interstitial H near the interface of HfO2 on Ge(001), 0.2 Å into the amorphous HfO2 from interface 1, the upper (001) face of Ge against HfO2, bonded to 1 O at charge +1, bonded to 1 O at charge -1, Fermi level at the VBM of Ge, against H2 molecules | HISS (remark: one site in one model; includes a wider rearrangement of the stack; not converged with the cell's size; not checked against measurements) | E^f (q = +1) -1.46 eV
O interstitial defect in amorphous InGaZnO4, at a site where it rests at charge 0 as a peroxide ion, with O bonded to Ga at 1.86 Å, Ga at 2.25 Å, and O bonded to Zn at 1.92 Å, Fermi level at the conduction band minimum, against ½O2 | DD-PBE0 (remark: a learned potential made the glass; not checked against measurements, and a related check on crystals missed; one site in one model) | defect formation energy E^f[X^q] for q = -2 -2.39 eV
HCO adsorbed on Ir(111) precovered with 1.9 hfac per nm², 1.61 nm² cell, hfac: hexafluoroacetylacetonate | RPBE//rev-vdW-DF2 (remark: the same calculation in rev-vdW-DF2 missed its lab check on clean surfaces) | ΔE_f (vs. CH4(g), H2O(g), H2(g)) 2.01 eV
interstitial H near the interface of amorphous HfO2 on amorphous InGaZn4O7, 5.8 Å into the amorphous HfO2 from interface 2, bonded to 1 O at charge +1, bonded to 2 Hf at charge -1, Fermi level at the VBM of amorphous InGaZn4O7, against H2 molecules | r²SCAN (remark: one site in one model; its depth differs with its charge; not checked against measurements) | E^f (q = -1) 3.59 eV